Calculated properties

DFT-PBE predicts that LuYO3 in P-3m1 ((2+2) SL) has an elastic constant C33 of 180.9 GPa, an elastic constant C44 of 81.83 GPa, a Poisson's ratio (Hill average) of 0.368, a longitudinal speed of sound in a polycrystal of 5.101 km/s, a transverse speed of sound in a polycrystal of 2.331 km/s and an elastic Debye temperature of 330.8 K. DFT-PBEsol gives Zn2HgCdS2Se2 in P3m1 ((1+1) SL) an elastic constant C33 of 114.0 GPa, an elastic constant C44 of 17.61 GPa, a Poisson's ratio (Hill average) of 0.348, a longitudinal speed of sound in a polycrystal of 3.938 km/s, a transverse speed of sound in a polycrystal of 1.901 km/s and an elastic Debye temperature of 221.3 K.